DFT results

Q: What does optB86b-vdW give for BiBr2F (space group Cmcm, #63)?
A: The magnetic moment is 0.00 μB/atom.

Q: What does r2SCAN give for Ba2OTe (space group P4/nmm, #129)?
A: The magnetic moment is 0.00 μB/atom.

Task: estimate the PBE result for ZrCuSi (space group P63/mmc).
Answer: magnetic moment 0.00 μB/atom

Q: What does PBEsol give for YBiCu2S4 (space group P3m1, #156)?
A: The magnetic moment is 0.00 μB/atom.

Task: estimate the r²SCAN+rVV10 result for Na2PbSe2 (space group P-3m1, #164).
Answer: magnetic moment 0.00 μB/atom

Task: estimate the r²SCAN+rVV10 result for CsGeIBr2 (space group P3_1, #144).
Answer: magnetic moment 0.00 μB/atom

Task: estimate the r²SCAN+rVV10 result for TcO3F (space group P21/c).
Answer: magnetic moment 0.00 μB/atom

Task: estimate the r2SCAN result for monoclinic double perovskite Sr2ScNbO6.
Answer: magnetic moment 0.00 μB/atom

Task: estimate the r2SCAN result for LiMgPd2Sb2 (space group I-42d, #122).
Answer: magnetic moment 0.00 μB/atom

Task: estimate the HSE06+D3 result for tungsten ditelluride (WTe2) (space group R3m, #160).
Answer: magnetic moment 0.00 μB/atom

Q: What does r2SCAN give for LiNi3O4 (space group Pm-3m, #221)?
A: The magnetic moment is 0.00 μB/atom.

Task: estimate the PBE result for Li3AuN4 (space group P4/mmm).
Answer: magnetic moment 0.00 μB/atom

Q: What does r2SCAN give for AgAuSb2 (space group P-3m1)?
A: The magnetic moment is 0.00 μB/atom.

Q: What does r2SCAN give for NaHgF3 (space group R3c, #161)?
A: The magnetic moment is 0.00 μB/atom.

Q: What does r²SCAN+rVV10 give for P-copper tungsten sulfide?
A: The magnetic moment is 0.00 μB/atom.

Q: What does r²SCAN+rVV10 give for Hg4CdSe5 (space group I-4m2)?
A: The magnetic moment is 0.00 μB/atom.